DFT results

With HSE06 hybrid DFT, we obtain for Ta2TiVN4 (P4mm) (remark: doubtful: it includes the strain energy of another functional's geometry) a ΔH_f of -1.19 eV atom⁻¹.
Calculations on monoclinic Re2MoS4SeTe (Cm, monoclinic) with r2SCAN+D3(BJ) yield a ΔH_f of -0.56 eV atom⁻¹.
Calculations on tetragonal Y4Zr4Pb3Sb (I4mm, tetragonal) with HSE06 hybrid DFT yield a ΔH_f of -0.68 eV atom⁻¹.
With HSE06 hybrid DFT, we obtain for orthorhombic Au7Cu (Fmmm, orthorhombic) a ΔH_f of -0.02 eV atom⁻¹.
With r2SCAN meta-GGA, we obtain for Ni2GaZn (P63/mmc) a ΔH_f of -0.23 eV atom⁻¹.
Calculations on cubic Be5Zn (F-43m, cubic) with r2SCAN meta-GGA yield a ΔH_f of 0.06 eV atom⁻¹.
With AM05, we obtain for tetragonal ordered Mg0.5Zn0.5La2 (P4/mmm, tetragonal) a ΔH_f of -0.10 eV atom⁻¹.
With DFT (PBEsol), we obtain for trigonal Ba3PbZr2O9 (P-3m1, trigonal) a ΔH_f of -2.85 eV atom⁻¹.
Calculations on tetragonal AlSc3Ru2 (P4/mmm, tetragonal) with PET-OMat-S (machine-learned potential) yield a ΔH_f of -0.57 eV atom⁻¹.
Calculations on orthorhombic CsRb2AgF4 (Imm2, orthorhombic) with vdW-DF3-opt2 yield a ΔH_f of -2.36 eV atom⁻¹.
With r2SCAN meta-GGA, we obtain for Sc6CuAuIn4 (I4/mmm) a ΔH_f of -0.56 eV atom⁻¹.
With BLYP, we obtain for AgSbTe2 (Pnma) (remark: doubtful: it includes the strain energy of another functional's geometry) a ΔH_f of -0.01 eV atom⁻¹. In the lab, AgSbTe2 (Fm-3m) shows a formation enthalpy of -44.5 kJ/mol, or -0.115 eV/atom (298 K, EMF).